bare GaN(10-10), surface N atom (bonded to 3 Ga, and to Si of the adsorbate; 0.2 Å above the adsorbate-free surface's top heavy atom) beside reacted SiHCl3 (split into Cl2HSi (on Ga and N) and Cl (on Ga)), coverage 1.01 per nm² / r2SCAN on r2SCAN+rVV10 geometries (remark: other products may be lower) / ground-state q_Bader(N): -1.88 e / Bader charge of N with the core hole (hole charge included): -1.51 e
monoclinic zirconium(IV) oxide, O self-interstitial, net spin 0 μB at charge +2 and 1 μB at charge +1 / DFT-r2SCAN (remark: one charge is never the lowest (negative U)) / mass-weighted displacement ΔQ between charge states +2 and +1: 4.01 amu^½ Å / peak atomic displacement for the +2/+1 charge-state pair: 0.52 Å
zincblende indium monoarsenide, Mn incorporated on the In sublattice, charge -1, 5 unpaired electrons, no free-carrier scattering / HSE06 (partly with r2SCAN force constants) + T-matrix and Boltzmann transport (remark: the same calculation in r2SCAN missed its lab check on dopants that give free carriers; the defect's scattering is probably a little low; leaves out scattering by the defect's spin or reorientation; the change in the bonds probably reaches beyond the atoms calculated) / defect concentration at which κ_latt(300 K) is 10% below its defect-free value: 2.9e+19 cm⁻³ / defect concentration at which κ_latt(300 K) is 50% below its defect-free value: 4.6e+20 cm⁻³
adsorbed Bi6 cluster on the basal plane of monolayer 1T-PtSe2, unreacted with the surface / HSE06+D3(BJ)//r2SCAN+rVV10 (remark: the same calculation in r2SCAN+rVV10 missed its lab check) / ΔE(upright or heaped − flat-lying): -1.77 eV
Al2SiO5 with an amorphous structure, one H2O molecule, at one cell's bottleneck, in a ring of 5 Al, 3 Si and 8 O atoms, centred 1.45 Å from the nearest atom of the undisturbed glass, closest contact H to O 1.65 Å / PBE0-D3(BJ) on r2SCAN+rVV10 geometries (remark: not checked against measurements; a learned potential made the glass; bonds of the glass change; for the intact gas, which may also react with the glass; one of the path's saddles is unconfirmed, so the barrier may be too low; a lower path may be missing) / permeation energy barrier ΔE_perm (top of the easiest pathway through the glass, with the free gas as zero): 0.89 eV / migration barrier from the lowest-energy site to the highest saddle point on the most favorable path through the glass: 2.03 eV
molybdenum (space group Im-3m), cleavage fracture on a (100) plane decorated with Ta_Mo substitutional defects, 2.52 Ta per nm² or 1 per 4 primitive cells of the plane, neutral cell, cut between atomic planes 1.58 Å apart, with Ta on the relaxed surface after cleaving / DFT-r2SCAN (remark: may be of another magnetic state; r2SCAN probably overstates the clean faces' magnetism) / Ta Bader charge: 0.35 e / d_min(Ta-Mo): 2.569 Å / height h_Ta above the highest host surface atom: 0.07 Å
α-Al2O3 (space group R-3c), interstitial Ag, charge 0, spin 1/2, about C3 symmetry, nucleus: O with 3 Al at 1.80 to 1.90 Å and 1 Ag at 2.22 Å, 2.46 Å from the atom with the most spin, mean of 3 alike / DD-PBE0 on HSE06 geometries (remark: this charge is never the stable one) / a_iso(¹⁷O): -152 MHz / electron–nuclear dipolar coupling constant T for ¹⁷O (A∥ = A_iso + 2T): -16.1 MHz / ¹⁷O quadrupole coupling constant: 2.63 MHz / Voronoi atomic spin population ρ: 0.109 electrons
alpha-quartz germanium(IV) oxide (space group P3121), S incorporated on the O sublattice, charge +1, spin 1/2, about C1 symmetry, nucleus: Ge with 3 O at 1.72 Å and 1 S at 2.26 Å, 2.26 Å from the atom with the most spin, mean of 2 alike / r2SCAN on HSE06 geometries (remark: a lower, rearranged state exists; the isotropic part lacks core polarization) / a_iso(⁷³Ge): 8.75 MHz / ⁷³Ge dipolar hyperfine constant T (A∥ = a_iso + 2T): 0.56 MHz
amorphous gallium-zinc oxide (1:2 Ga:Zn), O atom (bonded to 2 Ga and 1 Zn; to 2 Ga and 2 Zn without the defect; 2.12 Å from the defect) at interstitial H (charge -1; as a hydroxyl; nearest metals Ga at 2.5 Å, Zn at 2.6 Å, Ga at 2.7 Å, Zn at 2.7 Å and Zn at 2.7 Å) / HSE06 on r2SCAN geometries (remark: such values missed their lab check; a learned potential made the glass; metals trap two of the electrons, and in HSE06 such forms are almost never as stable as charge +1) / NQCC C_Q for ¹⁷O: 4.28 MHz
V_O near the SiO2/Si0.5Ge0.5(001) interface, Si0.5Ge0.5 strained to Si, 2.0 Å into the amorphous SiO2 from interface 1, total charge 0, reaction: Si-Si + HF → Si-F + H-Si / DFT-HSE06 (remark: one path at one site in one model; an end point may not be fully relaxed; the path dips below its end; the products have a lower arrangement; not checked against measurements) / reaction energy: -0.54 eV
α-cristobalite SiO2(101) slab bearing 4.9 single silanols (≡Si-OH) per square nanometer of surface, band of the symmetric Si-C stretch of CH3 bonded to Si (mixed with the symmetric Si-O stretch of O bonded to two Si; one mode per cell) at the reacting site before the step O-SiMe3* + ZrCl4 → O-ZrCl3* + SiMe3Cl (earlier: SiMe3(NMe2) binds at O-H and loses NMe2 as HNMe2), 1.6 nm² cell / r2SCAN+rVV10 (remark: less sure, as it couples to atoms that were held) / proportion of the band due to the named motion: 72 %
t-Hf0.5Zr0.5O2:Li (P42/nmc) with 6.25% Li on the cation sublattice and 4.69% charge-compensating V_O on the O sublattice, stress-free, one quasi-random Hf15Zr15Li2O61 cell / r2SCAN+rVV10 (remark: not checked against measurements; the tetragonal cell is distorted, and is tetragonal only on average; nearer to cubic than to tetragonal) / smallest of the three pseudocubic lattice parameters: 5.090 Å / intermediate pseudo-cubic cell parameter: 5.098 Å / longest cell edge in the pseudocubic setting: 5.122 Å